Computed values

r2SCAN meta-GGA predicts that tetragonal Cs₂MgAlGe₂ (P4̄m2) has a density of 4.06 g/cm³, an energy above competing phases of 49 meV/atom, a cohesive energy of 2.62 eV/atom and a states at Fermi level of 0.65 per eV per atom.
r²SCAN+U predicts that tetragonal PbNi₃O₄ (P4/nmm) has a density of 7.10 g/cm³ and an energy above competing phases of 128 meV/atom.